Calculated properties

r2SCAN gives interstitial vanadium in hexagonal AlNTi2 [P6_3/mmc] a magnetic moment of V of 1.80 μB, a relaxation volume of 12.8 Å³, a shortest V-Al distance of 2.31 Å and a shortest V-Ti distance of 2.54 Å.
r2SCAN+rVV10 on rev-vdW-DF2 geometries gives an ordered monolayer of the thiol C11H22S (R-SH → RS* + ½ H2, R = undec-10-enyl) on bare (100)-oriented copper surface (3.94 molecules/nm², 1 per cell) (remark: not checked against measurements; without the metal adatoms that real thiolates bind) a reaction energy per molecule (from the uncoated surface and the gas, negative if favourable) of -2.56 eV.
r2SCAN predicts that a free-standing (112) slab, 0.68 nm thick, of tetragonal AsNb [I4_1md] (asymmetric slab of 6 atomic layers, ordered F adlayer (3.2 atoms/nm²) on the Nb-terminated top surface) (remark: not checked against measurements; magnetic here, unlike the bulk, perhaps spuriously) has an adsorption energy per F atom (against ½ F2, negative if bound, without zero-point energy) of -4.85 eV.
HSE06 gives the point defect Hg_Hf in monoclinic HfO2 (charge -3, spin 1/2, about C1 symmetry, nucleus: O with 2 Hf at 1.93 to 2.01 Å and 1 Hg at 2.28 Å, 2.28 Å from the atom with the most spin) (remark: this charge is never the stable one) a principal ¹⁷O hyperfine value (smallest in size) of -72.1 MHz, a principal ¹⁷O hyperfine value (middle in size) of -72.2 MHz, a principal ¹⁷O hyperfine value (largest in size) of -92.2 MHz and a core-polarization part of the isotropic ¹⁷O hyperfine coupling of 4.30 MHz.
rev-vdW-DF2 predicts that Ru(chd)(CO)3 adsorbed on Al/Ru-terminated RuAl(110) (chd: 1,3-cyclohexadiene) (remark: this method missed its lab check) has an adsorption energy (negative if bound) of -3.78 eV and a formation energy (against Ru(s), CH4(g), H2O(g) and H2(g)) of 8.23 eV.
r2SCAN+rVV10 predicts that EtSH adsorbed on fluorinated bixbyite Y2O3(111), with 9.3 F per nm² (molecularly adsorbed at 0.52 per nm²) (remark: one of several forms of this termination) has a net Bader charge on the adsorbate of 0.06 e and a vacuum level shift on adsorption of -0.29 eV.
r2SCAN gives Zn2SnO4 (P4122) containing 7.7×10²⁰ cm⁻³ substitutional Zr on Zn sites (3.12% site fraction) (neutral dopants periodically arranged on sites of symmetry 2 with 6-fold oxygen coordination, undoped lattice constants from r2SCAN, SOC omitted) (remark: not checked against measurements; another form is close in energy, and other methods may prefer it) a shift of the valence band edge on doping (aligned at the host's cores) of -0.016 eV, a spectral weight kept by the valence band edge of 86 %, a share of the valence band edge on Zr of 0.0 %, a shift of the conduction band edge on doping (aligned at the host's cores) of -0.045 eV, a spectral weight kept by the conduction band edge of 98 % and a share of the conduction band edge on Zr of 0.6 %.
PBEsol predicts that the band of the C-H stretch of CH3 bonded to N (the highest in wavenumber of 7 such; 2 modes per cell) at the reacting site after the step Ta(NMe2)5 → Ta(NMe2)4* + NMe2* on Ru(0001) with no preadsorbed species (A_cell = 1.0 nm²) (remark: not checked against measurements; another conformer than in r2SCAN+rVV10; the product may have lower forms) has an infrared intensity (per cell, field normal to the surface) of 1.0 km/mol.
RPBE//r2SCAN+rVV10 predicts that the reaction H2O → OH* + H* (dissociative adsorption) on RuO2(110) surface, no adsorbates or surface termination groups (lateral cell area of 1.18 nm²) (remark: not checked against measurements; its electronic state is in doubt; r2SCAN+rVV10's magnetism here may be an artefact) has an adsorption energy before reaction (negative if bound) of -0.67 eV and a reaction energy (from the separated reactants to the product) of -0.70 eV.
r2SCAN-D4//ωB97X-D3(BJ) gives the gas-phase protolysis AlH(CH3)2 + H2O2 → AlH(CH3)(OOH) + CH4 a reaction enthalpy at 298 K of -164.3 kJ/mol.
PBEsol ΔSCF on r2SCAN geometries gives Pt_Si-Na_i in Si (charge -1, atom: Na with 9 Si at 2.51 to 2.85 Å and 1 Pt at 2.67 Å, part of the defect) (remark: such values missed their lab check, which had only other elements; the ground state's spin is unsure; one k-point can split like atoms by about 0.3 eV) a core-level Na 1s binding-energy shift (relative to interstitial Na at charge +1) of -0.83 eV.
LDA on r2SCAN+rVV10 geometries predicts that a shorted capacitor of monoclinic (P21/c) Hf0.5Zr0.5O2 (001) between Ni(001) electrodes (8 cation planes thick, ordered alloy, clamped to the polar phase's lattice, twofold axis a along the polar phase's long axis, fcc Ni strained to fit the film, abrupt single-domain model) (remark: not checked against measurements) has an energy relative to the same capacitor with a polar film of -52 meV per formula unit and a part of the energy relative to the polar capacitor that comes from the two interfaces and the field of -0.11 J/m².
HSE06 on r2SCAN geometries gives a Zn atom (bonded to 5 O; 3.58 Å from the defect) at an O vacancy holding one H (charge -1; as H on metal; the missing O was bonded to 2 In and 2 Zn; nearest metals In at 1.7 Å, Zn at 1.9 Å, In at 2.1 Å, Zn at 2.4 Å and Ga at 3.4 Å) in amorphous InGaZnO4 (cooled at 3 K/ps) (remark: such values missed their lab check; a learned potential made the glass; it may ionize in a larger cell; metals trap two of the electrons, and in HSE06 such forms are almost never as stable as charge +1) a quadrupole coupling C_Q of ⁶⁷Zn of -16.8 MHz.
HSE06 ΔSCF on r2SCAN+rVV10 geometries predicts that a C atom (in C5H16NSi, which has no bond to the surface; bonded to 3 H and Si; one of 3 alike) of reacted SiMe3(NMe2) (turned into C5H16NSi (with H from the slab, with no bond to the surface)) on zinc-blende ZnS(110) with as many H2S as top-layer Zn, one in three dissociated to SH and H (areal coverage of 0.82 per square nanometer) (remark: its lab check passed, but had no case like this; the surface is metastable, as it has a lower form; other products may be lower) has a core-level C 1s binding energy (from the vacuum level of the adsorbate-free surface, calibrated to one measured line) of 290.54 eV.
r2SCAN gives an O atom (bonded to 1 Ga and 3 Zn; 3.19 Å from the defect) at an O vacancy with one H 3.0 Å away (charge -1; as H on metal; the missing O was bonded to 2 Ga and 2 Zn; the metals nearest to the vacant site are Ga at 1.1 Å, Ga at 1.7 Å, Zn at 2.5 Å, Ga at 3.2 Å and Zn at 3.4 Å) in a-Ga-Zn-O (cation ratio Ga:Zn = 2:1) (remark: not checked against measurements; a learned potential made the glass; metals trap two of the electrons; includes a lasting rearrangement of the glass; without the cell's charged background, about 0.2 eV higher per unit of positive charge; with the core hole its sign may differ) an initial-state O 1s binding-energy shift (relative to its element's mean in the defect-free film) of 0.22 eV and an initial-state O 1s binding-energy shift (relative to the same atom without the defect) of 0.51 eV.
LDA on r2SCAN+rVV10 geometries gives a free-standing (010) film of 6 cation layers cut from polar orthorhombic (Pca21) HfO2 (polar axis c, 2×1 cell, bare, doped with 1 La for Hf and 1 interstitial H per 53 Å² cell, dopants in the outermost cation layer at the face with the higher vacuum level before doping) (remark: not checked against measurements) a solution energy (taking up hexagonal La2O3 and H2O and giving off monoclinic HfO2) of -2.475 eV per La and a change on doping in the vacuum-level step (face with the higher vacuum level before doping minus face with the lower vacuum level before doping) of -1.88 eV.
harmonic transition-state theory on r2SCAN+rVV10//rev-vdW-DF2 predicts that the SiH2F2* → SiHF2* + H* step on ZrSi2(021) with Si termination and axes c < a < b (remark: the same calculation in rev-vdW-DF2 missed its lab check on barriers; DFT didn't follow the whole path) has a log10 of the forward rate constant in s⁻¹ (200 °C) of 9.9, a log10 of the forward rate constant in s⁻¹ (300 °C) of 10.3, a log10 of the forward rate constant in s⁻¹ (400 °C) of 10.5, a log10 of the backward rate constant in s⁻¹ (300 °C, per site at unit coverages) of -0.6 and a log10 of the reaction probability per collision from the gas (300 °C) of -2.7.
RPBE gives cubic CaO [Fm-3m] (stretched along [110], otherwise unconstrained) a true tensile stress (at 1% tensile strain) of 1.63 GPa, a true tensile stress (at 2.5% tensile strain) of 3.92 GPa, a true tensile stress (at 5% tensile strain) of 7.31 GPa, a true tensile stress (at 7.5% tensile strain) of 10.2 GPa, a true tensile stress (at 10% tensile strain) of 12.6 GPa and a true tensile stress (at 12.5% tensile strain) of 14.5 GPa.
B3LYP-D4/C-PCM gives the aqueous cleavage of the Si-B bond of SiH2(OH)-BH3⁻ (a cluster model of boron-doped silicon) by water (helped by NH3) (3 further explicit waters, etchant at 1 mol/L, direct path with no adduct) (remark: this method missed its lab check) a Gibbs energy rise at 25 °C (between the two points that set ωB97M-V's barrier) of 127.7 kJ/mol.
r2SCAN+rVV10 predicts that polar orthorhombic (Pca21) Hf0.75Zr0.25O2 with Ga on 12.5% of the cation sites and compensating vacancies on 3.12% of the O sites (0 GPa, Hf21Zr7Ga4O62 quasirandom supercell, single configuration) has a density of 8.857 g/cm³ and an effective polar phonon frequency of 291 cm-1.
r2SCAN-D4/SMD//B3LYP-D4 predicts that hydrolytic Si–O scission aided by H3PO4(aq) in the Si(CH3)2F-OSiH3 cluster representing a low-k SiCOH dielectric (3 additional explicit water molecules, 1 M etchant, associative mechanism) (remark: this method missed its lab check) has a Gibbs energy of the reactant complex relative to the separated reactants (25 °C) of 26.4 kJ/mol, a Gibbs energy of the first transition state relative to the separated reactants (Si-O forms, 25 °C) of 66.5 kJ/mol, a Gibbs energy of the intermediate relative to the separated reactants (adduct, 25 °C) of 62.7 kJ/mol, a Gibbs energy of the second transition state relative to the separated reactants (Si-O breaks and 2 H transfers, 25 °C) of 81.1 kJ/mol and a Gibbs energy of the product complex relative to the separated reactants (25 °C) of 28.3 kJ/mol.
PBEsol gives a supported Pd_6 cluster on bare TiC(100) (lowest-energy structure found, unreacted with the surface) (remark: the same calculation in r2SCAN+rVV10 missed its lab check) a binding energy per atom against isolated adatoms (positive if bound) of 0.50 eV, an energy to detach one atom as an isolated adatom of 0.78 eV, an energy per atom relative to the bulk metal of 0.36 eV, a binding energy per atom against free atoms (positive if bound) of 4.09 eV, an energy to split into adsorbed clusters of 4 and 2 atoms of 0.84 eV and an energy to split into adsorbed clusters of 3 and 3 atoms of 1.04 eV.
rev-vdW-DF2 gives Si2H6 on Si-terminated TaSi2(10-12) with 3.9 preadsorbed N(CH3)2 per nm² (lateral cell area: 1.53 nm²) (remark: an adsorbed state may be short-lived) a longest Si-H bond length within the adsorbate of 1.50 Å and a Si-Si bond length within the adsorbate of 2.35 Å.
r2SCAN+rVV10 on rev-vdW-DF2 geometries predicts that an ordered monolayer of the phosphonic acid C6H6F9O3P (R-PO(OH)2 → RPO3H* + H*, R = 1H,1H,2H,2H-perfluorohexyl, H* on a surface anion) on bare (10-10)-oriented GaN surface (2.43 molecules/nm², 2 per cell) (remark: not checked against measurements; protons moved, so the layer isn't quite the equation's product) has a reaction energy per molecule (from the uncoated surface and the gas, negative if favourable) of -5.97 eV.